## B20 CoSi (P213), (001) surface, 11.1 Å film
DFT (PBE) results
work function: 4.52 eV
lab value: CoSi (P213): work function = 4.87 eV (polycrystal)